Relaxed structures from a DFT study of Zn2SnO4 (P4122) with Hf on 6.25% of the Sn sites (7.7×10²⁰ cm⁻³); periodic array of neutral dopants, at the undoped r2SCAN lattice

They can include metastable forms, forms that only their symmetry keeps from distorting, and reference structures, such as a clean host or a free molecule. Many lattices were held, and may come from another functional.

A doped cell (1 Hf, 64 O, 15 Sn and 32 Zn atoms), relaxed in r2SCAN on the undoped crystal's lattice:
112
Lattice="6.133 6.133 8.6148 6.133 -6.133 -8.6148 -6.133 6.133 -8.6148" pbc="T T T"
Zn 1.561 1.559 -13.995
O 1.565 -0.06 -12.869
O 2.929 -1.576 -10.852
Zn 1.379 -0.001 -10.769
Sn 1.437 3.065 -10.77
O 0.06 1.565 -10.716
O 2.929 1.575 -10.686
Zn 4.578 -1.556 -9.691
Zn -1.545 4.546 -9.703
Zn 4.578 4.579 -9.689
O 1.566 0.06 -8.669
O 1.576 2.928 -8.698
O 4.567 0.06 -8.56
Zn 0.001 1.377 -8.615
Sn 3.066 1.433 -8.615
O 4.555 -3.204 -8.53
O -1.576 2.92 -8.531
O 4.557 2.928 -8.531
Zn 1.555 -1.556 -7.538
Zn 1.555 4.579 -7.54
O 6.074 -4.567 -6.514
Sn 4.699 -3.066 -6.459
Zn 4.754 -0.001 -6.461
O -0.058 1.566 -6.513
O 3.204 1.575 -6.543
O 6.073 1.565 -6.514
Sn -1.432 3.066 -6.461
Sn 4.696 3.065 -6.46
Zn -1.371 6.133 -6.455
Zn 4.754 6.133 -6.462
O 3.204 -1.576 -6.378
O 6.072 -1.565 -6.406
O -2.923 4.562 -6.38
O -0.059 4.567 -6.407
O 3.204 4.557 -6.379
O 6.069 4.565 -6.402
Zn 1.556 1.559 -5.38
Zn 7.689 1.555 -5.384
Zn 1.552 7.69 -5.388
O 4.555 -2.928 -4.388
O 4.568 -0.06 -4.361
O -1.577 3.204 -4.39
O 4.554 3.207 -4.391
O -1.565 6.074 -4.362
O 4.567 6.075 -4.363
Sn 3.066 -1.432 -4.308
Zn 6.135 -1.379 -4.31
O 1.565 -0.059 -4.253
O 7.699 -0.058 -4.251
Sn -3.066 4.701 -4.307
Sn 3.065 4.703 -4.307
Zn 0.001 4.75 -4.305
Zn 6.131 4.754 -4.305
O 1.563 6.076 -4.256
O 7.711 -2.926 -4.224
O 1.575 3.208 -4.221
O 7.711 3.205 -4.226
Zn -1.552 1.557 -3.227
Zn 4.572 1.559 -3.235
Zn -1.556 7.692 -3.235
Zn 4.577 7.688 -3.231
O 2.923 -1.571 -2.234
O 6.197 -1.568 -2.213
O 9.062 -1.576 -2.236
Zn 1.371 0 -2.16
Zn 7.512 0 -2.152
Sn 7.567 3.067 -2.156
O 0.058 4.569 -2.21
O 2.93 4.564 -2.237
O 6.194 4.568 -2.209
Zn 1.378 6.134 -2.155
Sn 1.432 9.199 -2.154
O 0.07 1.563 -2.093
O 2.941 1.592 -2.065
O 6.192 1.566 -2.1
O 9.063 1.577 -2.071
Sn 1.44 3.074 -2.145
O 0.058 7.699 -2.101
O 2.928 7.712 -2.071
Zn 4.583 4.566 -1.067
O 7.694 0.064 -0.053
O 1.577 2.931 -0.085
O 7.711 2.929 -0.084
O 1.563 6.191 -0.055
O 1.576 9.053 -0.084
O 1.565 0.033 -0.029
O 4.568 0.033 0.029
Zn 0.007 1.393 0.006
Hf 3.066 1.368 0
Zn 6.126 1.393 -0.006
Sn 9.199 1.433 0
Zn -0.001 7.51 0
Sn 3.066 7.559 0
O 10.705 0.064 0.053
O 4.556 2.931 0.085
O 4.57 6.191 0.055
Zn 1.55 4.566 1.067
Zn 1.545 10.679 1.089
O 3.192 1.592 2.065
O 6.063 1.563 2.093
O 9.336 1.577 2.071
Sn 4.693 3.074 2.145
O 3.205 7.712 2.071
O 3.203 4.564 2.237
O 6.075 4.569 2.21
Zn 4.755 6.134 2.155
O 4.558 3.208 4.221
Sn 3.068 4.703 4.307
Zn 6.132 4.75 4.305
O 4.57 6.076 4.256
O 7.71 3.204 4.39
O 6.192 4.567 6.407
